First-principles data

formula, symmetry, case, theory, remark, "relative resistivity change in a transverse magnetic field (orbital effect, averaged over three axes, B times mean free path of 100 T nm) [%]", "relative resistivity change in a transverse magnetic field (orbital effect, averaged over three axes, B times mean free path of 1000 T nm) [%]", "longitudinal orbital magnetoresistance Δρ/ρ at Bℓ = 100 T nm, averaged over three axes [%]", "longitudinal orbital magnetoresistance Δρ/ρ at Bℓ = 1000 T nm, averaged over three axes [%]"
LuCoC2, Amm2, "relaxed using the r2SCAN functional, a the shortest axis and c the longest", r²SCAN with spin–orbit coupling + Boltzmann transport with a constant mean free path, not checked against measurements, 1.1, 34, 0.41, 10
Y2CuGe6, Amm2, r2SCAN-optimized geometry with lattice parameters b < a < c, r²SCAN with spin–orbit coupling + Boltzmann transport with a constant mean free path, not checked against measurements, 3.1, 82, 1.1, 16